Simulation summary

When B_i at the 30° Shockley partial in carbon (Fd-3m, cubic) (Burgers vector 1/6⟨112⟩, line along ⟨110⟩, glide plane (111), core structure: glide set, with its core atoms paired along the line, one defect per 10.1 Å of line) is calculated with r2SCAN meta-GGA (remark: this method missed its lab check in Si; the core shifts or is rebuilt, so it depends on the defects' spacing), the binding energy to the dislocation (positive if they attract, Fermi level 0.07 eV above the valence band) is 6.35 eV and the binding energy to the dislocation (positive if they attract, Fermi level 4.16 eV above the valence band) is 6.62 eV. When a Zn atom (bonded to 4 O; 2.90 Å from the defect) at an O vacancy holding two H (charge +2; as one H on metal and a hydroxyl; the missing O was bonded to 4 Zn; nearest metals Zn at 1.7 Å, Zn at 2.0 Å, Zn at 2.2 Å, Zn at 2.6 Å and In at 3.1 Å) in amorphous ternary oxide containing indium and zinc in a mole ratio of 1 to 5 is calculated with HSE06 on r²SCAN geometries (remark: such values missed their lab check; a learned potential made the glass; includes a lasting rearrangement of the glass), the quadrupole coupling C_Q of ⁶⁷Zn is 31.5 MHz. When Mg substituting for Al adjacent to Mg substituting for Al in w-aluminum nitride (charge 0, spin 1, about Cs symmetry, nucleus: Al with 4 N at 1.89 to 1.90 Å, 5.76 Å from the atom with the most spin) is calculated with PBEsol on HSE06 geometries (remark: the isotropic part lacks core polarization), the isotropic ²⁷Al hyperfine coupling a is 1.76 MHz and the axial ²⁷Al hyperfine coupling b (A∥ = a + 2b) is 0.19 MHz. We ran r²SCAN on r²SCAN+rVV10 geometries on an O atom (bonded to P of the surface) of adsorbed atomic O on pristine InP(110) (θ = 0.68 nm⁻²) and found that its Bader charge of O (ground state) is -1.40 e, its Bader charge of O (with the core hole, counting its charge) is -0.84 e and its adsorbate's gain of Bader electrons with the core hole (which overstates the charge transfer) is 0.45. We ran harmonic transition-state theory on rev-vdW-DF2 on Si3H8* → SiH3SiH2SiH2* + H* on F-precovered, Si-terminated tetragonal MoSi2(112) (14.5 F/nm²) (surface cell area 1.24 nm²) (remark: this method missed its lab check on clean surfaces' barriers; the surface itself rearranges; the layer rearranges into a lower form than its reference; the layer has a lower arrangement that the search missed; the barrier may be far too high, as the path may not begin at the reactant's lowest pose; counts from the reactant's rearranged layer; the top may be too high, as its layer is in a higher form than the reactant's; may include a further rebuilding of the surface) and found that its log10 of the forward rate constant in s⁻¹ (200 °C) is -5.7, its log10 of the forward rate constant in s⁻¹ (300 °C) is -2.7 and its log10 of the forward rate constant in s⁻¹ (400 °C) is -0.5. We ran HSE06 hybrid DFT on Pd substituting for Zn in wurtzite zinc(II) oxide (P6_3mc, hexagonal) (charge -1, spin 1/2, about Cs symmetry, nucleus: O with 4 Zn at 1.96 to 1.99 Å, 3.25 Å from the atom with the most spin) and found that its net p spin on the atom (in its PAW sphere) is 0.005 electrons. We ran HSE06 on r²SCAN geometries on an O atom (bonded to 1 In and 2 Ga; 2.89 Å from the defect) at an O vacancy holding two H (charge 0; as two H on metals; the missing O was bonded to 1 In and 2 Ga; nearest metals Ga at 1.9 Å, Ga at 2.0 Å, In at 2.5 Å, In at 3.1 Å and In at 3.3 Å) in amorphous ternary oxide containing indium and gallium in a mole ratio of 2 to 1 (remark: such values missed their lab check; a learned potential made the glass) and found that its quadrupole coupling C_Q of ¹⁷O is 5.37 MHz. We ran HISS on a near-interface oxygen interstitial in a-Al2O3/bixbyite-In2O3(001) (charge-dependent bonding (+2: 2 Al + 1 In, -2: 4 Al), 0.4 Å within a-Al2O3 from interface 2) (remark: one site in one model; a metastable level in HSE06; the defect moves or rebonds away from this site; its depth differs with its charge; the same calculation in HSE06 missed its lab check) and found that its transition level above valence band of bixbyite In2O3 (0/-1) is 3.04 eV and its transition level above valence band of bixbyite In2O3 (-1/-2) is 2.98 eV.